First-principles data

Crystal & Symmetry & System & measured & Method & Remark & Ionization potential [eV] \\
\hline
CsSnFBr2(010) & P21/m, #11 & 13.1 Å film & - & r²SCAN+D3(BJ)+SOC & doubtful: the cells may differ in a second way, such as a distortion that only some of them made, so their differences needn't come from the stated change & 5.61 \\
SnO2(001) & Pnma, #62 & 5.6 Å film & SnO2 (P42/mnm): ionisation energy 7.9 eV (valence band maximum relative to vacuum) & r²SCAN+D3(BJ) & - & 8.22 \\
Mg5CdS6(010) & C2/m, #12 & 11.1 Å film & - & GGA-PBEsol & - & 4.97 \\
CsRbTe3(110) & Cmc21, #36 & 6.8 Å film & - & DFT-LDA & - & 4.07 \\
α-PbCl2(001) & - & 10.0 Å film & - & DFT-LDA & - & 7.05 \\
ZrSnS2Se2 & Pmn21, #31 & nanosheet, 1 layer & - & DFT-LDA & - & 6.47 \\
LiUN2(001) & I41/amd, #141 & 8.3 Å film & - & HSE & - & 3.23 \\
Mg2GeSiO6 & P21/c & (010) surface, 5.0 Å film & - & PBEsol+D3(BJ) & - & 5.91 \\